Computed values

Task: estimate the DFT (PBE) result for BaCrSb<sub>2</sub> [I4/mmm] (+1.2% uniaxial deformation along [100]).
Answer: density of states within about 0.2 eV of the Fermi level 0.774 states/eV per atom, largest spin moment on one atom 3.286 μB, energy relative to the unstrained cell 0.491 meV/atom and uniaxial stress, positive in tension 0.469 GPa

Q: What does DFT-LDA give for WNbP2Cl2 [P-6m2]?
A: The density of states within about 0.2 eV of the Fermi level is 0.561 states/eV per atom.

Task: estimate the DFT (PBEsol) result for D023 zirconium trialuminide [I4/mmm] (biaxial ε<sub>∥</sub> = -2%, (001) plane).
Answer: density of states within about 0.2 eV of the Fermi level 0.246 states/eV per atom, energy relative to the unstrained cell 12.05 meV/atom and mean in-plane stress, positive in tension -5.929 GPa

Task: estimate the r2SCAN meta-GGA result for ScZrGa2 [Pmmm] (-1% biaxial strain in the (001) plane).
Answer: density of states within about 0.2 eV of the Fermi level 0.753 states/eV per atom and mean Fermi velocity 3.751 10⁵ m/s

Q: What does WC give for Ag<sub>3</sub>Sb [Pmmn] (biaxial ε<sub>∥</sub> = +2%, (010) plane)?
A: The density of states within about 0.2 eV of the Fermi level is 0.249 states/eV per atom.

Q: What does DFT-LDA give for Fe<sub>2</sub>AuGa [Fm-3m]?
A: The density of states within about 0.2 eV of the Fermi level is 0.968 states/eV per atom, the mean Fermi velocity is 3.041 10⁵ m/s, the spin polarisation near the Fermi level is -55.82 % and the largest spin moment on one atom is 2.232 μB.

Task: estimate the DFT (PBE) result for TiRuNiPt [P4mm].
Answer: density of states within about 0.2 eV of the Fermi level 1.066 states/eV per atom and mean Fermi velocity 2.147 10⁵ m/s

Task: estimate the DFT (PBEsol) result for face-centered cubic copper.
Answer: density of states within about 0.2 eV of the Fermi level 0.287 states/eV per atom, mean Fermi velocity 11.28 10⁵ m/s, shear modulus (Hill average) 65.81 GPa, Young's modulus (Hill average) 175.7 GPa, elastic constant C11 221.3 GPa and elastic constant C12 155.5 GPa
Experiment gives it a shear modulus of 45 GPa (fcc), a Young's modulus of 130 GPa (soft), a C11 of 168.4 GPa (single crystal, 300 K, adiabatic) and a C12 of 122 GPa (cubic, 298 K).

Q: What does LDA+SOC give for CsCl-type AgZn (shear strain of +0.75% between the [001] and [110] directions)?
A: The density of states within about 0.2 eV of the Fermi level is 0.242 states/eV per atom and the mean Fermi velocity is 14.09 10⁵ m/s.

Q: What does optB88-vdW give for InSbSe3 [R3m] (at 8 GPa)?
A: The density of states within about 0.2 eV of the Fermi level is 0.403 states/eV per atom.

Task: estimate the r2SCAN meta-GGA result for Mg<sub>3</sub>SnSe<sub>2</sub>Te<sub>2</sub> [Pmmm] (uniaxial strain ∥ [001]: +2.25%, transverse dimensions constant).
Answer: density of states within about 0.2 eV of the Fermi level 0.043 states/eV per atom, energy relative to the unstrained cell 3.977 meV/atom and uniaxial stress, positive in tension 2.213 GPa

Task: estimate the DFT (PBEsol) result for MoAg [Cmmm] (+1% uniaxial deformation along [001]).
Answer: density of states within about 0.2 eV of the Fermi level 0.729 states/eV per atom

Q: What does r²SCAN+rVV10 give for Au<sub>4</sub>In<sub>3</sub>Sn [Pmm2] (uniaxial strain ∥ [001]: -3.6%, transverse dimensions constant)?
A: The density of states within about 0.2 eV of the Fermi level is 0.290 states/eV per atom and the uniaxial stress, positive in tension is -5.348 GPa.

Task: estimate the r2SCAN meta-GGA result for bcc potassium (remark: doubtful: the k-mesh, or the interpolation on it, may be too coarse).
Answer: density of states within about 0.2 eV of the Fermi level 0.676 states/eV per atom and mean Fermi velocity 9.107 10⁵ m/s

Q: What does DFT (PBEsol) give for Ni2GaAl [Fm-3m]?
A: The density of states within about 0.2 eV of the Fermi level is 0.421 states/eV per atom and the mean Fermi velocity is 7.233 10⁵ m/s.

Q: What does DFT (PBE) give for La2FeTiS6 [Fm-3m] (remark: doubtful)?
A: The density of states within about 0.2 eV of the Fermi level is 0.224 states/eV per atom.